First-principles data

compound  symmetry  functional  remark  result  observed
Cs₂HgCl₂F₂  I4/mmm, tetragonal  r2SCAN+rVV10  -  mean electron effective mass 0.58 m_e  -
Nd₂Te₃  Pnma, orthorhombic  HSE06 hybrid DFT  4f levels left out  computed band gap 0.37 eV  Nd2Te3 (phase not stated): band gap = 0.8 eV
C₁₃H₁₀O₃  P1̄, triclinic  r2SCAN+SOC  -  valence spin splitting 0.00 meV; valence spin splitting coefficient α 0.00 eV Å; conduction spin splitting 0.00 meV; conduction spin splitting coefficient α 0.00 eV Å  -
Ba₃Ca₃Ag₄  Amm2, orthorhombic  r2SCAN meta-GGA  -  electrons per atom (filled shells, Ba 5p) 6.0; band centre from the Fermi level (filled shells, Ba 5p) -14.29 eV; electrons per atom (filled shells, Ag 4d) 9.9; band centre from the Fermi level (filled shells, Ag 4d) -4.99 eV  -
NbNiPd₆  Fmmm, orthorhombic  r2SCAN meta-GGA  -  largest spin moment within a sphere 0.36 μB  -
NaNi(NO₃)₂  R3̄, rhombohedral  HSE06 hybrid DFT  -  computed gap of one spin 4.65 eV  -
C₁₃H₁₆AgClN₂  P1̄, triclinic  r2SCAN+rVV10  -  hole mass (at 13° from the normal to the bc plane) 9.1 m_e; hole mass (at 13° from b) 18 m_e; hole mass (at 10° from the normal to the ab plane) 38 m_e  -
SrSnSe₂F  P4/nmm, tetragonal  r2SCAN meta-GGA  -  interband ε2 (0.5 eV) 0.03; interband ε2 (0.75 eV) 0.45; interband ε2 (1 eV) 0.79; interband ε2 (1.25 eV) 1.8; interband ε2 (1.5 eV) 3.3; interband ε2 (2 eV) 1.7  -
C₉H₁₂N₄O₂S  C2/m, monoclinic  r2SCAN+rVV10  -  electrons per atom (filled shells, N 2p) 3.7; band centre from the valence band top (filled shells, N 2p) -5.24 eV; electrons per atom (filled shells, S 3p) 4.3; band centre from the valence band top (filled shells, S 3p) -1.32 eV  -
Rb2NpO4  I4/mmm  r2SCAN+U  -  electrons per atom (filled shells, Rb 4p) 5.9; band centre from the valence band top (filled shells, Rb 4p) -9.56 eV; electrons per atom (filled shells, Np 6d) 1.7; band centre from the valence band top (filled shells, Np 6d) -3.07 eV; electrons per atom (filled shells, Np 5f) 3.6; band centre from the valence band top (filled shells, Np 5f) -1.39 eV  -
SrCaRu2O6  Pmc21  r2SCAN meta-GGA  -  elastic constant (C11) 336 GPa; elastic constant (C12) 128 GPa; elastic constant (C13) 119 GPa; elastic constant (C22) 277 GPa; elastic constant (C23) 167 GPa; elastic constant (C33) 280 GPa  -
La6PdAg  I4/mmm  r2SCAN meta-GGA  -  electrons per atom (filled shells, La 5d) 2.2; band centre from the Fermi level (filled shells, La 5d) -1.19 eV; electrons per atom (filled shells, La 4f) 0.1; band centre from the Fermi level (filled shells, La 4f) -0.96 eV; electrons per atom (filled shells, Pd 4d) 9.2; band centre from the Fermi level (filled shells, Pd 4d) -3.10 eV  -
SrAgGe2  Pnma  r2SCAN meta-GGA  -  plasma frequency 3.17 eV; rms Fermi velocity 5.83 ×10⁵ m/s; resistivity times mean free path 30.5 ×10⁻¹⁶ Ω m²; lowest plasma frequency 1.83 eV; highest plasma frequency 4.15 eV; resistivity times mean free path along best axis 18.5 ×10⁻¹⁶ Ω m²  -
La₃Cu₁₁  Immm, orthorhombic  r2SCAN meta-GGA  -  states at the Fermi level per eV per atom of its element (La 5d) 0.77; states at the Fermi level per eV per atom of its element (La 4f) 0.087; states at the Fermi level per eV per atom of its element (Cu 3d) 0.067  -
Mg₂RhAu₅  Pbam, orthorhombic  r2SCAN meta-GGA  -  mean Bader basin volume (Mg) 5.4 Å³; mean Bader basin volume (Rh) 18.5 Å³; mean Bader basin volume (Au) 20.6 Å³  -
La₄Ir₃Ga₁₆  P4/mmm, tetragonal  r2SCAN meta-GGA  -  resistivity times mean free path along worst axis 88.4 ×10⁻¹⁶ Ω m²  -
MgTiPd2Bi2  I-42d  r2SCAN meta-GGA  -  bulk over shear modulus 2.73; longitudinal sound speed 3.98 km/s; transverse sound speed 1.97 km/s; mean sound speed 2.21 km/s; Debye temperature 237 K; minimum lattice thermal conductivity 0.57 W/(m K)  -
Rb2PbP2O7  C2/c  r2SCAN meta-GGA  -  volume 16.4 Å³/atom  -
YMg₉Ag₃  C2/m, monoclinic  r2SCAN meta-GGA  -  width of hyperbolic range 0.00 eV; mean interband ε2 from 800 to 2500 nm 43  -
Ca₂RhBi₂  C2/m, monoclinic  r2SCAN+rVV10  -  elastic constant (C11) 93.7 GPa; elastic constant (C12) 37.3 GPa; elastic constant (C13) 29.0 GPa; elastic constant (C22) 89.9 GPa; elastic constant (C23) 44.5 GPa; elastic constant (C33) 71.6 GPa  -
La₅Ru₂Sn  I4/mcm, tetragonal  r2SCAN meta-GGA  -  unscreened plasma energy of free electrons 2.26 eV; least unscreened plasma energy over polarisations 2.02 eV; lowest plasmon 11.41 eV; plasmonic quality −ε1/ε2 at 633 nm 0.01; sunlight absorbed by an opaque piece 41 %; daylight through a 10 nm film 19 %  -
Ba₃Sr₂Au₄Zn₂  P3̄m1, trigonal  r2SCAN+rVV10  -  mean Bader basin volume (Ba) 28.2 Å³; mean Bader basin volume (Sr) 34.7 Å³; mean Bader basin volume (Au) 40.4 Å³; mean Bader basin volume (Zn) 21.2 Å³  -
NiPdPtGa  Pmmm, orthorhombic  r2SCAN meta-GGA  -  site moments (Ni) 0.71 μB; site moments (Pd) 0.14 μB; site moments (Pt) 0.14 μB  -
La4Si3  I-43d  r2SCAN meta-GGA  -  mean Bader charge (La) 1.40 e; mean Bader charge (Si) -1.86 e  -
LuPuO₄  P4/mmm, tetragonal  r2SCAN meta-GGA  -  sizes of spin moments (with spin-orbit coupling, Pu) 2.75 μB; net spin moment (with spin-orbit coupling) 2.86 μB per formula unit  -
KTlSn₂F₆  C2/c, monoclinic  r2SCAN meta-GGA  -  computed band gap 3.30 eV  -
Ba₂AuGa₄Al₃  P4̄m2, tetragonal  r2SCAN meta-GGA  -  formation energy -0.46 eV/atom  -
Na₂LiAgCl₄  Imma, orthorhombic  r2SCAN meta-GGA  -  electrons per atom (filled shells, Ag 4d) 9.9; band centre from the valence band top (filled shells, Ag 4d) -1.51 eV; electrons per atom (filled shells, Cl 3p) 5.7; band centre from the valence band top (filled shells, Cl 3p) -2.53 eV  -
BaAuTe2  I-42d  r2SCAN+rVV10  -  bulk modulus 42 GPa  -
CsMnPO3F3  P21  r2SCAN+U  -  electron mass (along c) 10 m_e  -
CsAcSnS₄  P2₁/m, monoclinic  r2SCAN+rVV10  -  mean Bader basin volume (Cs) 38.9 Å³; mean Bader basin volume (Ac) 24.9 Å³; mean Bader basin volume (Sn) 17.4 Å³; mean Bader basin volume (S) 34.4 Å³  -
Sc6CO3N2  C2/m  r2SCAN meta-GGA  -  volume 11.4 Å³/atom  -